DFT results

The (001) face of In2HfO5 [Cmcm] (film thickness 16.1 Å) was studied in HISS+SOC, where its computed minimum vertical band gap equals 4.490 eV.